Calculated properties

Calculations on N<sub>2</sub>H<sub>4</sub>* + O* → NH<sub>2</sub>NH* + OH* on Ru(0001) predosed to 11.8 O per nm² (1.02 nm² cell) with optB88-vdW//rev-vdW-DF2 (remark: not checked against measurements) yield a reaction energy (each species adsorbed separately) of -0.26 eV.